Computed values

alpha-quartz SiO2 (space group P3221), B on Si's site next to P on Si's site, charge +1, spin 1/2, about C1 symmetry, nucleus: P with 4 O at 1.51 to 1.54 Å, part of the defect, 3.87 Å from the atom with the most spin | HSE06 | net spin within the atom's Voronoi cell 0.000 electrons
a-InGaZnO$_4$:H_i, number of atoms: 168, sample index: 6 | HSE06 (relaxed in HSE06) + transition-state theory with r2SCAN prefactors (remark: a learned potential made the glass; the activation energy is too high, to judge by measurements) | E$_a$ from an Arrhenius fit of the defect diffusivity over 100–400 °C, charge state +1 1.35 eV | log10 of the diffusion pre-exponential factor D$_0$ in cm²/s, charge state +1, 100 to 400 °C -1.6